Calculated properties

BeSe (beryllium selenide), As substituting for Se (As(Se)) in a sheet, doped with 3.12% arsenic
functional: vdW-DF-cx
remark: doubtful
vacuum work function: 5.6 eV

FeIr4Zn, film, in (110) orientation,, roughly 8 Å in thickness, outermost Fe sites occupied by Co
functional: BEEF-vdW
vacuum work function: 5.4 eV

CaFeSn3 (space group No. 107), (100)-oriented surface, d_slab = 7.1 Å
functional: DFT (r2SCAN)
remark: doubtful: the cells may differ in a second way, such as a distortion that only some of them made, so their differences needn't come from the stated change
vacuum work function: 4.0 eV

NbNiGe (space group I4/mmm), (001) surface, 6.4 Å film
functional: DFT (PBEsol)
vacuum work function: 3.8 eV

rutile molybdenum(IV) oxide, (110)-oriented surface, d_slab = 6.9 Å
functional: DFT (PBEsol)
vacuum work function: 5.7 eV
experiment: MoO2 (P21/c): work function = 5.9 eV (photoemission spectroscopy)

BaCu4P2 (space group No. 12), (110)-oriented surface, d_slab = 3.8 Å
functional: r2SCAN+SOC
vacuum work function: 3.8 eV

Cu2Al, film, in (10-10) orientation,, slab thickness ca. 11 Å, Miller indices {211} in the underlying cubic lattice, Ag substitution at the outermost Al positions
functional: hybrid DFT (HSE06)
vacuum work function: 4.2 eV

Ca6Pd2Ge (space group P-62m), (10-10) surface, 20.1 Å film
functional: r2SCAN+SOC
vacuum work function: 2.7 eV

HfTa4Si3 (space group No. 140), (101)-oriented surface, d_slab = 9.0 Å
functional: hybrid DFT (HSE06)
vacuum work function: 4.1 eV

Cs3NaTe4 (space group No. 71), (010)-oriented surface, d_slab = 16.1 Å
functional: DFT (PBEsol)
vacuum work function: 3.5 eV

Zr4IrPt (space group No. 124), (101)-oriented surface, d_slab = 4.2 Å
functional: hybrid DFT (HSE06)
vacuum work function: 3.5 eV

BaSr2Cu, (11-20) film, about 9 Å thick (on the ordered crystal's own axes), with Ca for the outermost Ba
functional: hybrid DFT (HSE06)
vacuum work function: 2.6 eV

LaNiAu2 (space group No. 63), (010)-oriented surface, d_slab = 14.6 Å
functional: vdW-DF3-opt2
vacuum work function: 3.1 eV

Nb2WMo (space group No. 216), (110)-oriented surface, d_slab = 4.5 Å
functional: DFT (r2SCAN)
vacuum work function: 4.4 eV

Ni2CuAl (space group I-4m2), (100) surface, 5.3 Å film
functional: optB88-vdW
vacuum work function: 4.6 eV

IrCu3 (space group No. 166), (11-20)-oriented surface, d_slab = 7.8 Å
functional: DFT (PBEsol)
vacuum work function: 4.6 eV

PtSe2 (platinum(IV) selenide), Cl substituting for Se (Cl(Se)) in a sheet, doped with 7.14% chlorine
functional: optPBE-vdW
remark: doubtful
vacuum work function: 4.8 eV

RhAu4 (space group No. 87), (101)-oriented surface, d_slab = 10.2 Å
functional: hybrid DFT (HSE06)
vacuum work function: 5.3 eV

BaSr8Ca4, film, in (100) orientation,, slab thickness of about 7 Å, indexed in the ordered cell, Ca atoms nearest the surface replaced with Na
functional: hybrid DFT (HSE06)
vacuum work function: 2.6 eV

HfTiNiSi3 (space group Amm2), (010) surface, 3.7 Å film
functional: DFT (r2SCAN)
vacuum work function: 4.1 eV

Mo2CoNi2Si4 (space group No. 164), (11-20)-oriented surface, d_slab = 7.5 Å
functional: hybrid DFT (HSE06)
vacuum work function: 4.4 eV

Fe2CoNi3 (space group No. 164), (11-20)-oriented surface, d_slab = 6.2 Å
functional: DFT (PBEsol)
vacuum work function: 4.4 eV

NbRuAu (space group No. 63), (100)-oriented surface, d_slab = 6.1 Å
functional: vdW-DF
vacuum work function: 3.9 eV

SrMg2SnSi (space group No. 107), (100)-oriented surface, d_slab = 9.2 Å
functional: v2-sregTM
vacuum work function: 3.4 eV